Al3As4In (space group P-43m), La on the Al site (LaAl), ordered alloy; DD-RSH-CAM; r_min(La–As), charge state q = +1: 2.84 Å; La dopant offset from the lattice site at q = +1: 0.60 Å; r_min(La–As), charge state q = 0: 2.84 Å; La dopant offset from the lattice site at q = 0: 0.08 Å
amorphous In-Zn mixed oxide with a molar In-to-Zn ratio of 1:5, O atom (bonded to 4 Zn; 2.27 Å from the defect) at an O vacancy (charge +2; the missing O was bonded to 4 Zn; nearest metals Zn at 2.2 Å, Zn at 2.2 Å, Zn at 2.3 Å, Zn at 2.6 Å and In at 2.9 Å); DFT-r2SCAN (remark: such values missed their lab check; a learned potential made the glass; the sign means little, as η is near 1); ¹⁷O QCC (C_Q): -1.48 MHz; η (EFG): 0.95
Ge–O bond cleavage in Ge(OH)3-OGe(OH)3 (a cluster model of GeO2) by HF2⁻ in aqueous solution, 2 extra explicit H2O, [etchant] = 1 M, associative pathway; r2SCAN-D4/SMD//B3LYP-D4 (remark: this method missed its lab check); ΔG of the reactant complex vs. separated reactants (25 °C): -12.2 kJ mol⁻¹; Gibbs energy of activation for TS1 measured from the separated reactants (Ge-F formation and H transfer, 25 °C): -1.5 kJ mol⁻¹; Gibbs free energy of the intermediate (adduct) relative to the separated reactants at 25 °C: -9.9 kJ mol⁻¹; relative Gibbs energy of TS2 (Ge-O cleavage and H transfer, 25 °C, separated reactants = 0): -0.9 kJ mol⁻¹; ΔG of the product complex vs. separated reactants (25 °C): -31.0 kJ mol⁻¹
rock-salt lead monoselenide (space group Fm-3m), P at an interstitial site (P_i); DD-RSH-CAM (remark: this charge state isn't settled); r_min(P–Se), charge state q = +3: 2.23 Å; r_min(P–Se), charge state q = 0: 2.18 Å; r_min(P–Se), charge state q = -1: 2.20 Å